{"formula": "CoSi2", "sg": "Fm-3m", "case": "free-standing 1.64 nm diameter [100] nanowire, 90 atoms per repeat, as Co30Si60", "xc": "r²SCAN", "remark": "partly reconstructed from the ideal cut", "average bond length change upon relaxation from the ideal cut [%]": -0.4, "maximum internuclear distance across the wire [angstrom]": 15.7}
{"formula": "peroxo species hosting self-trapped holes (charge state +2) in amorphous InGaZnO4 from a 270 K/ps quench", "case": "on atoms within a few Å of an O site at the top of the valence band, originally bonded to Zn at 1.95 Å, In at 2.10 Å, Ga at 2.12 Å, Ga at 2.13 Å", "xc": "HSE", "remark": "a learned potential made the glass; not checked against measurements, and a related check on crystals missed; a single hole may be bound too weakly; one site in one model; includes a lasting rearrangement of the glass", "correlation energy U [eV]": -0.15}
{"formula": "the gas-phase reaction MoO(NEt2)4 → MoO(NEt2)3 + NEt2", "xc": "r2SCAN-D4//PBE0-D3(BJ)", "remark": "not checked against measurements", "bond dissociation enthalpy (BDE) at 298 K [kJ mol⁻¹]": 152.8}
{"formula": "the reaction Ta(CH3)2Cl* → Ta(CH3)2* + Cl* on Al-terminated Al3Ta(110)", "xc": "rev-vdW-DF2", "Ta-Cl separation at the saddle point for the dissociating bond [angstrom]": 4.07, "TS imaginary mode frequency with a frozen slab (absolute value) [1/cm]": 35, "net adsorbate charge at the transition state from Bader analysis [e]": -1.81, "ZPE difference between transition state and initial state [eV]": -0.05}
{"formula": "amorphous SiO2 with 4.1 OH per 100 Å² of surface", "case": "trichloro(cyclopentadienyl)hafnium adsorbed, 1.45 nm² slab cell, gas phase at 10 Pa", "xc": "transition-state theory on optB88-vdW//r2SCAN+rVV10", "remark": "not checked against measurements; one patch of a glass that a learned potential made; the slab has a lower form", "log10(θ) at adsorption-desorption equilibrium for the intact molecule, 250 °C, reactions ignored": -5.3}
{"formula": "(2×1)-reconstructed Si(100) with each dimer capped by one OH and one H (OH groups all on the same side of the row)", "case": "reaction Si-H* + SiMe3(NMe2) → Si-SiMe3* + HNMe2 (SiMe3(NMe2) = (dimethylamino)trimethylsilane), 1.18 nm² slab cell, gas phase at 10 Pa", "xc": "transition-state theory on ωB97M-V//r2SCAN+rVV10", "remark": "r2SCAN+rVV10 missed its lab check on sticking probabilities; with estimated vibrations", "log10 of the surface reaction rate constant relative to the adsorbed state, k in s⁻¹, T = 250 °C": -3.8}
{"formula": "clean (0001)-oriented surface of La2O3 in the hexagonal phase", "case": "reaction La(acac)* + Hacac(g) → La(acac)2* + H* (on O) at a top La atom (originally bonded to 6 O), surface area of 1.20 nm² per cell", "xc": "HSE06-D3(BJ)//r2SCAN+rVV10", "remark": "not checked against measurements; crowded by its periodic images", "ΔE_rxn for the ligand-uptake step [eV]": -2.35}
{"formula": "β-Si3N4(0001) with a mixed termination of 6.0 NH and 6.0 F per nm²", "case": "etch step (*N)2(*NH)SiF + CHF3(g) → (*N)2SiF2···*NH(CHF2) (CHF3 adding across the Si-N back bond (to *NH)), simulation cell of 1.50 nm²", "xc": "r2SCAN+rVV10", "Si-F distance at the transition state (a bond that the reaction forms) [Å]": 1.70, "N-C distance at the transition state (a bond that the reaction forms) [Å]": 2.21, "scissile F–C bond length in the transition structure [angstrom]": 2.51}
{"formula": "amorphous HfO2 with 6.7 OH per 100 Å² of surface", "case": "reaction O-[C5H13O2Si]* + MoO2Cl2 → O-MoO2Cl* + [C5H13O2Si]Cl* at a full inhibitor layer of trimethoxy(propyl)silane (bound by Si(nPr)(OMe)3 + H* → SiC5H13O2* + CH4O; 2.5 per nm²), less one molecule per cell,, 1.19 nm² slab cell, gas phase at 10 Pa", "xc": "transition-state theory on rev-vdW-DF2//r2SCAN+rVV10", "remark": "not checked against measurements; one patch of a glass that a learned potential made; the product can fall back, so it assumes a further step that takes 1 s; with estimated vibrations", "base-10 logarithm of the per-site net rate in s⁻¹ at 250 °C, assuming no competing reactions": -8.1, "base-10 logarithm of the per-site net rate in s⁻¹ at 400 °C, assuming no competing reactions": -9.3, "base-10 logarithm of the per-site net rate in s⁻¹ at 550 °C, assuming no competing reactions": -10.1}
{"formula": "zinc-blende GeSi", "sg": "F-43m", "case": "C on Si's site, ordered model, neutral, 1e20 defects/cm³, 300 K, relaxation-time approximation", "xc": "PBEsol (partly with r2SCAN force constants) + T-matrix and Boltzmann transport", "remark": "the same calculation in r2SCAN missed its lab check; the real, disordered material conducts heat much less well", "upper cutoff frequency for 50% of the cumulative phonon thermal conductivity [THz]": 1.6, "phonon mean free path ℓ at which the normalised accumulated κ is 50% [nm]": 1000}
{"formula": "wurtzite gallium nitride", "case": "Y_Ga defect, global-minimum configuration found for each charge state", "xc": "DD-r2SCAN", "remark": "not checked against measurements", "algebraically smallest eigenvalue of P_ij, the elastic dipole tensor, in the 0 charge state (positive if the crystal expands) [eV]": 11.8, "P_2 (q = 0), elastic dipole tensor eigenvalue with P_1 ≤ P_2 ≤ P_3 (positive for expansion) [eV]": 16.2, "largest principal value of the elastic dipole tensor in charge state 0 (positive for lattice expansion) [eV]": 16.2}
{"formula": "the gas-phase dissociative ionization e⁻ + ZrCl3(NEtMe) → ZrCl3⁺ + NEtMe + 2 e⁻", "xc": "B2GP-PLYP-D3(BJ)//ωB97X-D3(BJ)", "remark": "not checked against measurements", "thermochemical threshold E_th(0 K) [eV]": 11.85}